| crystal | case | method | remark | length of the new As-H bond in the product [Å] |
|---|---|---|---|---|
| GaAs(110) with OH singly bound to each top Ga and H singly bound to each top As | etch step *AsH + HBr(g) → Br (on 1 Ga) + *AsH-H (HBr splitting its H-Br bond), 1.35 nm² cell | r2SCAN+rVV10 | the surface is metastable, as it has a lower form | 1.50 |